Q: What does HSE06 give for the (11-20) surface of GaBN2 [No. 156] (4.3 Å film)?
A: The nearest-neighbor distance averaged over all atoms is 1.578 Å, the distance between the top and bottom atomic planes of the slab is 3.098 Å and the shortest interatomic contact is 1.421 Å.

Task: estimate the SevenNet-0 (machine-learned potential) result for Co10NiCu [No. 156].
Answer: second-order elastic constant C44 42.68 GPa and Poisson's ratio νH in the Hill approximation 0.326

Q: What does PBEsol give for Hf3Ni4Si4 [Immm]?
A: The density of states within about 0.4 eV of the Fermi energy is 0.374 states/eV per atom.

Task: estimate the optB88-vdW result for a neutral missing Sn atom (V_{Sn}) (next to 6 As) in Sn2AsTe [No. 164] (36-atom cell).
Answer: density of states within about 0.4 eV of the Fermi energy 0.459 states/eV per atom

Q: What does LDA give for Mo3Co5 [No. 65] (remark: doubtful: it includes the strain energy of another functional's geometry)?
A: The heat of formation is 0.08 eV per atom.

Q: What does N12 give for rhombohedral nickel carbide?
A: The density of states within about 0.4 eV of the Fermi energy is 0.577 states/eV per atom.

Task: estimate the PBEsol result for a neutral interstitial O atom (O_{i}) in CrRh7 [No. 225] (32-atom cell, Rh-rich).
Answer: energy of formation 0.86 eV

Task: estimate the HSE06 result for the (100) surface of CaAg3In [No. 107] (10.3 Å film).
Answer: work function φ 3.60 eV

Task: estimate the PBEsol result for the (010) surface of Y3GaSe2 [No. 71] (14.4 Å film).
Answer: work function φ 3.48 eV

Task: estimate the optB88-vdW result for PtTeSe4 [No. 2].
Answer: density of states within about 0.4 eV of the Fermi energy 0.392 states/eV per atom

Task: estimate the HSE12s result for the (001) surface of Ag2CuIn4 [No. 12] (5.4 Å film).
Answer: density of states within about 0.2 eV of the Fermi energy 0.479 states/eV per atom

Task: estimate the PBEsol result for P incorporated on the O sublattice (P_{O}) (site 3 of 4) in dolerophanite (Cu2SO5) (1 in 20).
Answer: substitution energy E_sub 2.29 eV

Task: estimate the LDA result for the (100) surface of Nb2Al3 [No. 12] (6.9 Å film) (remark: doubtful: it includes the strain energy of another functional's geometry).
Answer: surface energy per unit area 2.06 J m-2

Q: What does r²SCAN give for Mn substituting for Pb (site 2 of 2) in Pb3O4 [Pbam] (1 in 12) (remark: doubtful: the moment doesn't fit the electron count, so bands are partly filled on this k-mesh)?
A: The theoretical width of the largest electronic gap close to EF is 1.020 eV and the theoretical HOMO-LUMO gap is 0.000 eV.
In the lab, undoped Pb3O4 (red lead, P42/mbc) shows a band gap of 2.14 eV.

Q: What does r²SCAN give for a neutral Cu vacancy (site 3 of 4) in Cu3P [P63cm] (24-atom cell)?
A: The density of states within about 0.4 eV of the Fermi energy is 0.172 states/eV per atom.

Task: estimate the SOGGA result for the (101) surface of Hf5Te4 [No. 87] (14.1 Å film) (remark: doubtful: it includes the strain energy of another functional's geometry).
Answer: surface energy per unit area 1.41 J m-2

Q: What does r2SCAN+rVV10+SOC give for a neutral Se vacancy (site 4 of 4) in Hf2TaS2Se4 [P3m1] (36-atom cell, from the pure elements) (remark: doubtful: it includes the strain energy of another functional's geometry)?
A: The energy of formation is 2.27 eV.

Q: What does vdW-DF-cx give for the (11-20) surface of AuCu5Sn6 [No. 148] (7.2 Å film) (remark: doubtful)?
A: The density of states within about 0.2 eV of the Fermi energy is 0.625 states/eV per atom.

Task: estimate the LDA result for a neutral missing As atom (V_{As}) in Cs2K2HgAs2 [No. 166] (28-atom cell, from the pure elements) (remark: doubtful: it includes the strain energy of another functional's geometry).
Answer: energy of formation 1.95 eV

Q: What does HSE06 give for the (100) surface of Ag2SnS2Se [Cmc21] (12.2 Å film)?
A: The nearest-neighbor distance averaged over all atoms is 2.432 Å, the distance between the top and bottom atomic planes of the slab is 10.47 Å and the shortest interatomic contact is 2.366 Å.

Task: estimate the HSE06 result for Ti3Co2Ni2Zn [Cm].
Answer: density of states within about 0.4 eV of the Fermi energy 0.283 states/eV per atom, spin polarization near EF 95.45 % and maximum local spin moment 1.684 Bohr magnetons

Q: What does LDA give for the (10-11) surface of Cu2SnP2 [No. 164] (11.8 Å film)?
A: The density of states within about 0.2 eV of the Fermi energy is 0.421 states/eV per atom.

Task: estimate the PBEsol result for the (010) surface of Ba2PdPH [No. 11] (8.8 Å film).
Answer: theoretical lowest direct bandgap 1.033 eV

Task: estimate the r²SCAN result for the (100) surface of CaPdPtGe2 [No. 129] (6.5 Å film).
Answer: nearest-neighbor distance averaged over all atoms 2.586 Å, distance between the top and bottom atomic planes of the slab 4.744 Å and shortest interatomic contact 2.407 Å

Task: estimate the HSEsol result for the (110) surface of CoPtNi2 [No. 99] (5.5 Å film).
Answer: theoretical energy band gap 0.00 eV

Task: estimate the rVV10 result for a sheet of CaTlBr3 [P21/m] (2 layers).
Answer: harmonic average of the effective mass of holes over crystal directions 2.208 m_0

Q: What does HLE16 give for the (010) surface of Y4N2Te3 [No. 12] (8.1 Å film)?
A: The theoretical energy band gap is 1.54 eV.

Task: estimate the r²SCAN result for a neutral Al vacancy (site 3 of 3) in Zr2CoAl8 [P4/mmm] (33-atom cell, from the pure elements).
Answer: energy of formation 2.02 eV

Task: estimate the N12 result for Mo2GaC [No. 160].
Answer: density of states within about 0.2 eV of the Fermi energy 0.537 states/eV per atom and Fermi velocity averaged over the Fermi surface 4.419 10⁵ m/s

Q: What does optB86b-vdW give for a neutral missing Hf atom (Va_{Hf}) in HfVCo4 [No. 216] (24-atom cell)?
A: The density of states within about 0.4 eV of the Fermi energy is 1.519 states/eV per atom and the maximum local spin moment is 0.018 Bohr magnetons.

Q: What does WC give for CsRb3Pd2H8 [P-4]?
A: The CBM effective mass is 1.05 m_0.

Q: What does HSE06 give for Eu incorporated on the Sr sublattice (Eu_{Sr}) (14-fold site) in Sr5Bi3 [No. 193] (1 in 20)?
A: The spin polarization near EF is 7.90 % and the maximum local spin moment is 7.038 Bohr magnetons.